Simulation summary

crystal & system & theory & remark & result \\
\hline
free-standing (001) slab of monoclinic (P21/c) Hf0.5Zr0.5O2 with 6 cation layers & Hf and Zr in alternate planes, 2×1 cell, bare, doped with 1 Zn for Hf and 1 O vacancy per 53 Å² cell, dopants in the outermost cation layer at the face with the lower vacuum level before doping & r2SCAN on r2SCAN+rVV10 geometries & the same calculation in r2SCAN+rVV10 missed its lab check & segregation energy from the film's middle (negative if favorable) -1.738 eV per Zn \\
a-In-Zn-O (cation ratio In:Zn = 1:5) & Zn atom (bonded to 3 O; to 4 O without the defect; 2.37 Å from the defect) at an O vacancy (charge 0; the missing O was bonded to 1 In and 3 Zn; nearest metals Zn at 1.5 Å, Zn at 2.0 Å, Zn at 2.4 Å, In at 2.5 Å and Zn at 3.1 Å) & r²SCAN & not checked against measurements; a learned potential made the glass; with the core hole its sign may differ & initial-state Zn 1s binding-energy shift (relative to its element's mean in the defect-free film) 0.71 eV; initial-state Zn 1s binding-energy shift (relative to the same atom without the defect) 0.57 eV \\
a-In–Ga–Zn–O with cation ratio In:Ga:Zn = 1:4:1 & O atom (bonded to 3 Ga; 2.78 Å from the defect) at interstitial H (charge -1; as H on metal; nearest metals Ga at 1.7 Å, Zn at 1.9 Å, Ga at 2.5 Å, Ga at 2.6 Å and Ga at 3.2 Å) & r²SCAN & not checked against measurements; a learned potential made the glass; usually not the lowest form at this charge; without the cell's charged background, about 0.2 eV higher per unit of positive charge; with the core hole its sign may differ & initial-state O 1s binding-energy shift (relative to its element's mean in the defect-free film) -0.10 eV; initial-state O 1s binding-energy shift (relative to the same atom without the defect) 0.29 eV \\
RuF5 adsorbed on Ru(0001) already carrying 7.9 CO adsorbates per square nanometre & 1.02 nm² cell & rev-vdW-DF2 & this method missed its lab check on clean surfaces & adsorption energy (negative if bound) -3.58 eV; change in adsorption energy from the clean surface (positive if weaker) 0.85 eV \\
glassy CaMgSi2O6 & reaction Ca-O + HF → Ca-F + H-O of one molecule with one Ca-O bond, at one 2.45 Å bond picked for a low product, with the attacked Ca bonded to 5 O, and the leaving O to 1 Si, 1 Mg and 1 Ca at angles of 98° and 137° to the bond & PBE0-D3(BJ) on r2SCAN+rVV10 geometries & a learned potential made the glass & theoretical gap of the cell at Γ (before the molecule comes) 6.69 eV \\
pristine am-Al2O3 surface & surface Al atom (bonded to 5 O; 2.4 Å below the adsorbate-free surface's top heavy atom) beside intact adsorbed MeOH, coverage 0.90 per nm² & HSE06 ΔSCF on r2SCAN+rVV10 geometries & one small patch, and a learned potential made the glass; at best metastable, as a reacted form is lower & core-level Al 2p3/2 binding-energy shift (relative to the substrate's own line) 0.29 eV \\
monoclinic ZrO2(-111) hydroxylated to 4.5 bridged OH groups/nm² & C atom (bonded to 2 C and S) of intact adsorbed PhSH, coverage 0.75 per nm² & HSE06 ΔSCF on r2SCAN+rVV10 geometries & its lab check passed, but had no case like this; at best metastable, as a reacted form is lower & core-level C 1s binding energy (from the vacuum level of the adsorbate-free surface, calibrated to one measured line) 290.60 eV \\
Ge(100)-(2×1), with one H on each dimer atom & etch step (*Ge)2GeBr2 + Br(g) → (*Ge)GeBr3 + *Ge• (Br• breaking the Ge-Ge back bond; once the site has reacted with 1 HBr), 1.28 nm² cell & r2SCAN+rVV10 & this method missed its lab check on barriers; a barrierless path may exist; its electronic state is in doubt; semilocal DFT tends to lower or remove radicals' barriers; the path was followed in a higher electronic state; the saddle covers only part of the step & activation barrier (from the adsorbed state) 0.02 eV; reverse barrier (from an intermediate) 0.22 eV; overall barrier (largest rise from any state to a later one) 0.02 eV \\
SiO2(101) (α-cristobalite, 4.9 single silanols/nm²) & band of the O-H stretch of weakly hydrogen-bonded OH bonded to Hf and Si (one mode per cell) at the reacting site after the step O-HfBr3* + H2S → O-HfBr2(SH)* + HBr (earlier: HfBr4 binds at O-H and loses Br as HBr), 1.6 nm² cell & r2SCAN+rVV10 & the product may have lower forms & mean length of the stretching bonds 0.975 Å; Cartesian force constant between the bond's two atoms (along the bond) 44.0 eV/Å²; hydrogen-bond length from H to O 2.32 Å \\
gallium mononitride & Be_i-As_N associate, charge +2, Cs symmetry, local vibrational mode: the 4th highest of 7, in a phonon gap & r²SCAN & - & share of the mode's kinetic energy (on the defect's Be) 0.47; share of the mode's kinetic energy (on an N 1.71 Å from the defect's Be, the highest in share of 3 such) 0.14; share of the mode's kinetic energy (on an N 1.71 Å from the defect's Be, the 2nd highest in share of 3 such) 0.10; share of the mode's kinetic energy (on an N 1.71 Å from the defect's Be, the 3rd highest in share of 3 such) 0.09; share of the mode's kinetic energy (on a Ga 2.26 Å from the defect's Be) 0.07; share of the mode's kinetic energy (on a Ga 2.58 Å from the defect's Be) 0.02 \\
O vacancy near the interface of orthorhombic Hf0.5Zr0.5O2(100) on amorphous Al2O3 & 4.6 Å into the orthorhombic Hf0.5Zr0.5O2 from interface 2, at a site bonded to 1 Hf + 2 Zr & HISS & one site in one model; a metastable level in HSE06; the same calculation in HSE06 missed its lab check & transition level above valence band of orthorhombic Hf0.5Zr0.5O2 (0/-1) 5.99 eV; transition level above valence band of orthorhombic Hf0.5Zr0.5O2 (-1/-2) 5.82 eV \\
amorphous HfO2 surface carrying 6.7 × 10¹⁴ OH/cm² & band of the bend of OH bonded to Hf (mixed with the bend of OH bonded to two Hf; Hf-O stretch of OH bonded to two Hf; the lower in wavenumber of 2 such; one mode per cell), 1.2 nm² cell & GGA-PBEsol & not checked against measurements; one small patch, and a learned potential made the glass; rough, from few k-points & infrared intensity (per cell, summed over both in-plane directions) 84 km/mol \\
Sc- and H-doped o-HfO2 (Pca2₁), Sc on 3.12% of cation sites and H on 1.56% of anion sites & stress-free, one quasi-random Hf31ScO63H cell, lowest unconstrained path found for polarization reversal in 32 formula units & r2SCAN+rVV10 & not checked against measurements & switching barrier 59.4 meV per formula unit \\
amorphous Ga-Zn oxide (Ga:Zn = 1:5) & O atom (neighbours Ga at 1.95 Å (which has 4 O), Zn at 1.95 Å (4 O), Zn at 1.96 Å (4 O), Zn at 2.02 Å (4 O)), defect-free, quenched sample 3, 1 eV broadening, energy scale calibrated to ZnO's measured peak & LAK with a full core hole on r2SCAN geometries & not checked against measurements; a learned potential made the glass & peak cross-section of the O K-edge absorption (1st of 3 peaks) 1.04 Mb; peak cross-section of the O K-edge absorption (2nd of 3 peaks) 0.99 Mb; peak cross-section of the O K-edge absorption (3rd of 3 peaks) 0.40 Mb \\
A-type lanthanum sesquioxide & Zr_La-F_O associate, charge -1, spin 1/2, on the O site with 6 La at a mean 2.73 Å, about C1 symmetry, nucleus: La with 7 O at 2.40 to 3.01 Å, 3.74 Å from the atom with the most spin & PBEsol on HSE06 geometries & the cell is far too small for this state & net spin on the atom (in its Voronoi cell) 0.100 electrons \\
a single Si adatom on monolayer h-BN & - & transition-state theory on PBEsol with r2SCAN+rVV10's prefactor & the same calculation in r2SCAN+rVV10 missed its lab check on barriers & rate per path of hopping in the easiest direction (25 °C) 2900 s⁻¹; rate per path of hopping in the easiest direction (100 °C) 250000 s⁻¹; rate per path of hopping in the easiest direction (250 °C) 4.1e+07 s⁻¹; rate per path of hopping in the easiest direction (400 °C) 7e+08 s⁻¹ \\